Calculated properties

1. Al₂ScYN₄ [P2/m], Al_Y⁰, 32-atom supercell, referenced to the pure elements: rSCAN (remark: doubtful: it includes the strain energy of another functional's geometry) formation energy 0.78 eV
2. SnSi₄C₂Ge₃ [Imm2]: PET-MAD-S 1.6 (machine-learned potential) lowest optical phonon at the zone centre (negative if imaginary) 77.40 cm⁻¹
3. Ni₅Pd [P-3m1], Pt_Ni (site 3 of 3), 5% Pt doping: DFT-PBEsol lattice constant a 2.545 Å, lattice constant c 12.26 Å, mean distance from the doped site to its 12 nearest neighbours 2.575 Å, change in volume per atom 1.913 %
4. InGaTe2, Pb substituting for In in a sheet, 1 in 9: vdW-DF-cx (remark: doubtful) work function 4.38 eV
5. Zn₃Mg₅ [C2/m], Sn_Zn (next to 8 Mg and 4 Zn), 1 of 12 replaced: DFT-r2SCAN (remark: doubtful) substitution energy 0.32 eV
6. Al₄CdP₄Se [R3m], As_Se, 1 of 4 replaced: DFT-r2SCAN (remark: doubtful: the moment doesn't fit the electron count, so bands are partly filled on this k-mesh) calculated widest gap near the Fermi level 1.161 eV, calculated gap between filled and empty levels 0.000 eV
7. MgIr4, (110) film, about 13 Å thick ({210} on the underlying cubic axes): DFT-r2SCAN work function 5.09 eV
8. Al₃Ga₃P₄As₂ [Cm], V_Al⁰ (next to 3 As and 1 P), 36-atom supercell: DFT-r2SCAN mean outward shift of the defect site's first shell of neighbours -0.170 Å, largest shift of a host atom 0.258 Å
9. SnSrTeO₆ [P312], Ge_Sn, 1 of 6 replaced: DFT-r2SCAN lattice constant a 5.278 Å, lattice constant c 5.380 Å, mean distance from the doped site to its 6 nearest neighbours 1.914 Å, change in volume per atom -1.292 %
10. Pd₃Au₄Mn₂ [C2/m]: r²SCAN+rVV10 (remark: not the ground state) volume 15.8 Å³ per atom
11. InPd₁₄Mg [P4/mmm], Oᵢ⁰, 32-atom supercell: DFT-r2SCAN largest shift of a host atom 0.184 Å
12. B₄CO₄(1 1 0) slab [I-4], 12.1 Å thick: MVS electron affinity 2.38 eV
13. Ti₂Mg₂SrO₇ [Imm2], V_O⁰ (next to 2 Ti), 24-atom supercell: PBEsol+U calculated widest gap near the Fermi level 1.525 eV, calculated gap between filled and empty levels 0.583 eV
14. NiZr₅Sb₃ [P6₃/mcm]: DFT-HSE06 density of states within about 0.4 eV of the Fermi level 0.510 states/eV per atom
15. Hg₃ZnCd₆Se₂Te₈ [Pm]: DFT-PBEsol density 6.463 g/cm³, mean distance to the nearest neighbour 2.722 Å, lattice constant a 7.807 Å, lattice constant b 4.510 Å, lattice constant c 18.58 Å, β of the conventional cell 98.07 °
16. Fr2AgGaF6 [Fm-3m], Cd substituting for Ga, 1 in 4: DFT-r2SCAN net spin moment of the cell 1 μB, largest spin moment on one atom 0.207 μB
17. AlNiRuTi [F-43m], Al_Ru⁰, 32-atom supercell: LAK density of states within about 0.4 eV of the Fermi level 0.650 states/eV per atom
18. ReZrSe₄ [C2/m], 2D sheet, 1L: rVV10 (remark: doubtful: the cells may differ in a second way, such as a distortion that only some of them made, so their differences needn't come from the stated change) cleavage energy 0.46 J/m²
19. chalcopyrite AgGaS2 [I-42d], Pb substituting for Ga, 1 in 16: RS-DDH (remark: doubtful) calculated widest gap near the Fermi level 0.782 eV; vs experimental value: undoped AgGaS2 (I-42d): band gap = 2.73 eV (direct)
20. AuLaS₂(0 0 1) slab [Pmma], 5.8 Å thick: PET-MAD-S 1.6 (machine-learned potential) surface energy 0.31 J/m²
21. NiPtFeMo(1 0 0) slab [I-4m2], 7.2 Å thick: AM05 magnetic moment 0.54 μB per atom
22. Ag₅Au₆Ge [Immm], V_Ag⁰ (site 2 of 3), 36-atom supercell, referenced to the pure elements: PET-OMAD-S (machine-learned potential) formation energy 0.54 eV
23. Pt₄BaB₄ [I4/m]: DFT-r2SCAN lattice constant a 8.498 Å, lattice constant c 3.535 Å
24. lutetium disilicate (Lu₂Si₂O₇) [C2/m], Ta_Lu, 1 of 6 replaced: DFT-r2SCAN (remark: doubtful: two programs disagree under PBEsol) largest spin moment on one atom 1.040 μB
25. In2Ga2P3As [P3m1]: DFT-HSE06 calculated smallest direct gap 0.961 eV
26. Al₆As₅N [P31m]: DFT (LDA) calculated band gap 0.72 eV
27. Y8BTe4S3 [R-3m], neutral Y vacancy (6-fold site), 32-atom cell: DFT-r2SCAN mean outward shift of the defect site's first shell of neighbours 0.027 Å, largest shift of a host atom 0.231 Å
28. W₂TaS₅Se [Cm]: HSE12s density of states within about 0.4 eV of the Fermi level 0.305 states/eV per atom
29. Y2Cu3GaGe4 [C222], Ag substituting for Cu (4-fold site), 1 in 9: r²SCAN+SOC (remark: doubtful: it includes the strain energy of another functional's geometry) substitution energy 0.37 eV
30. ScCaSe₂ [P4/mmm], Na_Ca, 1 of 8 replaced: DFT-r2SCAN lattice constant a 4.009 Å, lattice constant c 5.667 Å, mean distance from the doped site to its 6 nearest neighbours 2.821 Å, change in volume per atom -0.388 %
31. 8H-ZnS [P63mc], Ru substituting for Zn (site 2 of 4), 1 in 24: SCAN0 net spin moment of the cell 2 μB, largest spin moment on one atom 1.574 μB
32. CuPt₈ [I4/mmm], Ni_Pt (next to 2 Cu and 10 Pt), 4.17% Ni doping: DFT-r2SCAN density of states within about 0.4 eV of the Fermi level 1.162 states/eV per atom, spin polarisation near the Fermi level -6.15 %, largest spin moment on one atom 1.134 μB